tetragonal Al6As16Be5Si5 (P-4, #81), substitutional Ga impurity at the Si site
functional: the study of a defect (r2SCAN, against HSE06's band edges)
defect formation energy E_f (EF at midgap, most favorable chemical potentials): -0.98 eV

HfTaN3 (R3c)
functional: r2SCAN meta-GGA
ρ: 11.09 g/cm3
formation energy ΔEcp relative to the most competing phases: 40 meV atom⁻¹
cohesive energy: 7.25 eV/atom

Ba3(BO3)2 (R-3c)
functional: r2SCAN meta-GGA
calculated electronic band gap: 4.93 eV

V8S7 (Pm)
functional: r2SCAN meta-GGA
net magnetic moment μ: 0.00 μB/atom

tetragonal Be2CoFe(112) surface (I4/mmm, #139)
functional: r2SCAN meta-GGA
vacuum work function: 5.05 eV

trigonal Ga6Mg5S6Se9Sn (P31m, #157), start: r²SCAN
functional: GW (G0W0 from r2SCAN)
calculated electronic band gap: 0.86 eV

orthorhombic B2CsNbO6 (Pmn2_1, #31)
functional: r2SCAN meta-GGA
net magnetic moment μ: 0.00 μB/atom

orthorhombic LuAP
functional: r2SCAN meta-GGA
ΔEf: -3.61 eV/atom

BaCuGa (C2/m), (100) surface
functional: r2SCAN meta-GGA
E_surf: 0.52 J/m^2

orthorhombic B4Nb2Ta(141) surface (Immm, #71)
functional: r2SCAN meta-GGA
E_surf: 2.97 J/m^2

monoclinic Be7HgPo6Te2 (C2, #5)
functional: HSE06 hybrid DFT
calculated direct band gap: 2.09 eV
bandgap calculated with spin–orbit coupling (SOC): 1.37 eV

orthorhombic yttrium molybdate (Pbcn, #60)
functional: r2SCAN meta-GGA
ΔEf: -2.73 eV/atom